Calculated properties

a-GaZnO (Ga:Zn = 2:1), O atom (bonded to 2 Ga and 1 Zn at 1.84 to 1.96 Å), pristine structure from quench run 4 / r2SCAN meta-GGA (remark: such values missed their lab check; a learned potential made the glass) / C_Q (e²qQ/h) of ¹⁷O: 6.25 MHz / EFG asymmetry parameter η: 0.33
4H-carborundum, V_Si–Mg_Si, hk configuration on Si sites, total magnetic moment 2 μ_B for q = -2 and 3 μ_B for q = -3 / r²SCAN + one-dimensional multiphonon theory with HSE06 coupling (remark: the same atoms are lower as another defect; the spin is unsure; may be a broken-symmetry spin state; the pair isn't bound at some charges; other routes probably dominate; such values missed their lab check badly, and real capture can be far faster) / direct multiphonon electron capture cross-section at 300 K, charge state -2: 9.3e-23 cm² / hole trapping cross-section at 300 K, direct multiphonon mechanism, trap charge -3 before capture: 4.1e-24 cm²
a-InGaZnO4 at a low density of 4.75 g/cm³, O atom (bonded to 1 In, 1 Ga and 1 Zn; 3.92 Å from the defect) at interstitial H (charge +1; as a hydroxyl; nearest metals Ga at 2.4 Å, Zn at 2.6 Å, In at 2.7 Å, Ga at 3.2 Å and Zn at 3.3 Å) / r2SCAN meta-GGA (remark: not checked against measurements; a learned potential made the glass; includes a lasting rearrangement of the glass; without the cell's charged background, about 0.2 eV higher per unit of positive charge; with the core hole its sign may differ) / initial-state oxygen 1s core-electron binding energy minus its mean value in the film without defects: -0.22 eV / O 1s binding energy shift without final-state effects, relative to the same atom in the absence of the defect: 0.01 eV
cubic zinc-blende GaN with 4.17% of the cations substituted by Ca and 4.17% by Ge, zero stress, one Ga44Ca2Ge2N48 special quasirandom structure (SQS) / r²SCAN+rVV10 / effective coordination number (ECN) of Ga: 4.0 / average bond distance of Ga to its bonded neighbors: 1.947 angstrom / effective coordination number (ECN) of Ge: 4.0 / average bond distance of Ge to its bonded neighbors: 1.881 angstrom / effective coordination number (ECN) of Ca: 4.0 / average bond distance of Ca to its bonded neighbors: 2.216 angstrom
α-AlF3(01-12) at its fivefold site, ligand transfer F* + SiBr4 → Br* + SiFBr3, which hands Br to a top Al atom (originally bonded to 5 F), 1.92 nm² cell / ωB97M-V//r²SCAN+rVV10 (remark: not checked against measurements; the ligand ends on another atom) / ΔE_rxn (separated reactants → separated products): -0.21 eV / energy of the desorbed gaseous product relative to its adsorbed state: 0.36 eV
periclase (magnesium monoxide), V_Mg–N_O, charge state +1, S = 1, approximately Cs symmetry / HSE06 hybrid DFT / total magnesium spin population: 0.07 electrons / total nitrogen spin population: 1.40 electrons / total oxygen spin population: 0.53 electrons
amorphous mixed oxide of indium, gallium and zinc in the atomic proportions 2:1:2, Zn atom (bonded to 4 O; 3.40 Å from the defect) at interstitial H (charge -1; as H on metal; nearest metals Ga at 1.6 Å, Ga at 1.9 Å, Zn at 3.1 Å, In at 3.1 Å and Ga at 3.4 Å) / LAK on r²SCAN geometries (remark: such values missed their lab check; a learned potential made the glass; usually not the lowest form at this charge; includes a lasting rearrangement of the glass) / ⁶⁷Zn NQCC (C_Q): 35.2 MHz
H-terminated Ge(111) (one H per surface Ge atom), etch step (*Ge)SiBr3 → *GeBr + SiBr2(g) (SiBr2 leaving), 1.25 nm² slab model / rev-vdW-DF2//r²SCAN+rVV10 (remark: r2SCAN+rVV10 missed its lab check on barriers; the saddle may be that of another motion) / activation energy barrier: 1.45 eV / E(TS) − E(adsorbed products): 0.21 eV / overall activation barrier including desorption (largest uphill energy difference from any state to a later one): 1.77 eV
polar Pca2₁ phase of Hf0.5Zr0.5O2 with 6.25 cat.% Sr and compensating vacancies on 3.12% of O sites, lattice-matched to the polar phase's (001) plane under 0% biaxial strain, own minimum-energy orientation, cation disorder from a single Hf15Zr15Sr2O62 SQS / HSE06 on r²SCAN+rVV10 geometries (remark: not checked against measurements) / highest occupied state relative to that of the polar Pca2_1 film (anion alignment): 0.00 eV / CBM relative to the polar Pca21 film's CBM, anion-aligned: 0.00 eV
molybdenite (moly disulfide) [#194], point defect C_S, total spin moment of 0 μB in the 0 charge state and 1 μB in the -1 charge state / r²SCAN + one-dimensional multiphonon theory with HSE06 coupling (remark: from an extrapolated curve; other routes probably dominate; such values missed their lab check badly, and real capture can be far faster) / direct multiphonon electron capture cross-section at 300 K, charge state 0: 2e-20 cm²
bixbyite diindium trioxide, point defect Pd_In, In site surrounded by 6 O atoms averaging 2.18 Å away, m_tot(q = +1) = 0 μB, m_tot(q = 0) = 1 μB / HISS + one-dimensional multiphonon theory with HSE06 coupling (remark: the carrier changes its orbital on the way; from an extrapolated curve; other routes probably dominate; such values missed their lab check badly, and real capture can be far faster) / direct multiphonon electron capture cross-section at 300 K, charge state +1: 5.7e-16 cm²
parallel-oriented WS2 bilayer during a lateral shift of its top layer from AbA BcB to AbA CaC stacking, +2% in-plane biaxial strain, sites labeled bottom to top, uppercase for anions and lowercase for cations / optB86b-vdW (remark: not checked against measurements; this method probably binds layers somewhat too strongly) / interlayer adhesion energy: 24.45 meV Å⁻² / activation energy for interlayer sliding: 15.76 meV per unit cell / area-normalized sliding barrier: 1.742 meV Å⁻²
monoclinic (P21/c) HfO2 with Al on 3.12% of the cation sites and P on 3.12% of the cation sites, stress-free, one quasi-random Hf30AlPO64 cell / HSE06 hybrid DFT / εr^S (static, mean): 17.6 / lowest principal static dielectric constant at constant strain: 15.2 / intermediate principal static dielectric constant at constant strain: 18.3 / largest principal static dielectric constant at fixed strain: 19.3
gaseous SiCl3(NiPr2), name: trichloro(diisopropylamino)silane / binary-encounter-Bethe (BEB) theory on G0W0 levels//ωB97X-D3(BJ) (remark: this method missed its lab check) / peak total electron-impact ionisation cross-section: 32.3 Å²
SiH2I2 on the (111) face of fluorinated bixbyite Y2O3 with 3.1 bridging F/nm², adsorbed without dissociation, 0.52/nm² / r²SCAN+rVV10 (remark: not checked against measurements; at best metastable, as a reacted form is lower in r2SCAN+rVV10) / adsorbate binding energy Eb (more negative = stronger binding): -1.58 eV
monoclinic zirconium(IV) oxide [#14], Hf_Zr–Ge_Zr, charge +1, spin 1/2, about C1 symmetry, nucleus: O with 1 Ge at 1.89 Å and 2 Zr at 2.14 to 2.28 Å, 2.63 Å from the atom with the most spin / DD-PBE0 on HSE06 geometries / a_iso(¹⁷O): -2.66 MHz / axial component of the ¹⁷O hyperfine tensor, (A∥ − A_iso)/2: -6.75 MHz / ¹⁷O NQCC: -5.26 MHz / site spin magnetisation (Voronoi-cell integration): 0.036 electrons
reaction in which H2O2 in water oxidizes the germanium–silicon bond of the SiGe model cluster Ge(SiH3)(OH)2-SiH3, no further explicit waters, etchant at 1 mol/L, an alternative to the lowest path found, multistep oxidation / DLPNO-CCSD(T)/CBS//B3LYP-D4 plus ωB97M-V/SMD solvation (remark: this method missed its lab check; ωB97M-V's barriers for Ge and SiGe are far above those from measured etch rates) / free energy of activation ΔG_act (25 °C, max. rise from reactants or any prior minimum): 127.8 kJ mol⁻¹
a single Ag adatom on Co(0001) under 1.5% of biaxial compression / RPBE (remark: not checked against measurements) / ΔE_hop, easy direction: 0.031 eV
EtSH adsorbed on bare Si(111), with adatoms and rest atoms (2×2), coverage 0.65 per nm², reacted: split into C2H5S (on Si) and H (on Si), 1 S-H bond opened / RPBE-D3//r²SCAN+rVV10 (remark: the same calculation in r2SCAN+rVV10 missed its lab check; other products may be lower) / energy of reactive adsorption from the gas phase, negative for exothermic adsorption: -2.15 eV
gaseous BMe3(thf), name: trimethyl(tetrahydrofuran)boron / binary-encounter-Bethe (BEB) theory on Hartree-Fock orbitals with an ωB97M-V threshold (remark: not checked against measurements) / total electron impact ionisation cross-section at 10 eV: 0.0839 Å² / total electron impact ionisation cross-section at 12 eV: 0.513 Å² / total electron impact ionisation cross-section at 15 eV: 2.17 Å² / total electron impact ionisation cross-section at 20 eV: 6.92 Å² / total electron impact ionisation cross-section at 30 eV: 14.3 Å² / total electron impact ionisation cross-section at 50 eV: 20.6 Å²
gaseous IrO2H2, name: dihydridodioxoiridium / binary-encounter-Bethe (BEB) theory on G0W0 levels//ωB97X-D3(BJ) (remark: not checked against measurements) / total electron impact ionisation cross-section at 70 eV: 9.04 Å² / total electron impact ionisation cross-section at 100 eV: 9.14 Å² / total electron impact ionisation cross-section at 200 eV: 7.73 Å² / total electron impact ionisation cross-section at 500 eV: 4.79 Å² / total electron impact ionisation cross-section at 1000 eV: 2.97 Å²
hydrogenated amorphous silicon (a-Si:H) containing 10% hydrogen (H12Si108 supercell), reaction Si-Si + CH3OH → Si-OCH3 + H-Si of one molecule with one Si-Si bond, at one 2.36 Å bond picked as typical, with the attacked Si bonded to 4 Si, and the leaving Si to 4 Si at angles of 88°, 102° and 111° to the bond, before the molecule comes / r²SCAN+rVV10 (remark: a learned potential made the glass) / Bader effective charge of the Si being attacked: 0.00 e / Bader charge q(Si) of the leaving atom: 0.04 e
Mg diffusion along the coincidence interface of Cu(111) with Ru(0001), matched at 13:12 surface cells, rotated by 16.1°, Ru strained by -2.7% and -2.7% / DFT (PBEsol) (remark: the same calculation in r2SCAN missed its lab check; an idealized interface) / Em of the substitutional Mg–Cu vacancy pair along [-101]: 0.84 eV / Em of the substitutional Mg–Cu vacancy pair along [1-21]: 0.84 eV
the reaction SiCl4* → SiCl3* + Cl* on Si-terminated TaSi2(10-12) precovered with 17.7 Ta per nm², 1.53 nm² cell / rev-vdW-DF2 (remark: this method missed its lab check on clean surfaces' barriers; the layer has a lower arrangement that the search missed; the surface itself rearranges; the path may rise further; only an estimate, as no saddle converged; further bonds break past the saddle) / ETS relative to the gas-phase reactant: -0.79 eV
outward hopping of S atoms at the stepped (211) facet of Ir, θ_S = 1.4 nm⁻², IS: lowest subsurface minimum at depth ≤ 2.15 Å, FS: lowest on-surface minimum / RPBE + harmonic transition-state theory on rescaled rev-vdW-DF2 geometries and vibrations (remark: not checked against measurements; a host atom moved far off its site; the saddle leads to a state with a displaced host atom) / log10 of the rate coefficient in 1/s at 200 °C: 11.6 / log10 of the rate coefficient in 1/s at 300 °C: 11.9 / log10 of the rate coefficient in 1/s at 400 °C: 12.1
ruthenium monoaluminide (RuAl) [#221], vacancy-mediated Ga diffusion, Al-site species + V_Al pair, chemical-potential range cut off by elemental precipitation or spontaneous vacancies, stability against other compounds not imposed / RPBE on r²SCAN geometries (remark: the same calculation in r2SCAN missed its lab check; a structure wasn't relaxed in its final electronic state; an upper bound; the vacancy wasn't relaxed in its final electronic state; diffusion in real samples may be far faster) / Ea for diffusion, equilibrium cv, Ru-rich: 5.08 eV / Ea for diffusion, equilibrium cv, Al-rich: 6.35 eV
V_O near the GeO2/Ge(001) interface, 2-coordinated site (all Ge) in amorphous GeO2, 0.9 Å away from interface 2 / HSE06 hybrid DFT (remark: one site in one model) / net spin polarization N↑ − N↓ in charge state -1: 1 μB / shortest Ge-Ge distance across the vacancy in charge state -1: 4.18 angstrom / largest Hirshfeld-projected spin on any one atom, an Ge atom, charge state -1: 0.45 μB
zinc-blende InP [F-43m], interstitial Al, charge +2, 1 unpaired electron / PBEsol (partly with r²SCAN force constants) + T-matrix (remark: not checked against measurements; the defect's scattering is probably a little low; a charged defect's resonance can depend on the cell's size; leaves out scattering by the defect's spin or reorientation) / lowest resonant phonon-scattering frequency, sharp or broad, from the scattering phase shifts: 2.2 THz
a single Mg adatom at a B step (with a triangular microfacet) of Rh(111) / transition-state theory on PBEsol (remark: the same calculation in r2SCAN+rVV10 missed its lab check on barriers) / adatom jump rate per path on the terrace at 25 °C: 9.9e+10 s⁻¹
ScAl [#221], vacancy-mediated Ti diffusion, Al-site species + V_Al pair, chemical-potential range cut off by elemental precipitation or spontaneous vacancies, stability against other compounds not imposed / PBEsol on r²SCAN geometries (remark: the same calculation in r2SCAN missed its lab check; the whole cell distorts, so it may depend on the cell's size; an upper bound; diffusion in real samples may be far faster) / Ea for diffusion, equilibrium cv, Sc-rich: 3.41 eV / Ea for diffusion, equilibrium cv, Al-rich: 4.35 eV
2H-tungsten(IV) selenide, point defect Mo_i / DD-RSH-CAM (remark: a lower state may be missing; this method missed its lab check on levels) / zero-phonon transition energy for electron capture by the q = +2 defect: 1.06 eV / relaxation energy E_rel (electron capture, initial charge +2): 0.07 eV / peak photon energy emitted if electron capture by the +2 charge state is radiative: 0.99 eV / free-to-bound emission linewidth at 300 K (electron capture in charge state +2): 0.14 eV
the aqueous cleavage of the Si-O bond of SiH(SiH3)2-OH (a cluster model of silicon) by water, 3 further explicit waters, in pure water, an alternative to the lowest path found, associative path / LC-ωPBE-D3(BJ)/SMD//B3LYP-D4 (remark: this method missed its lab check) / free energy of activation ΔG_act (25 °C, max. rise from reactants or any prior minimum): 97.4 kJ mol⁻¹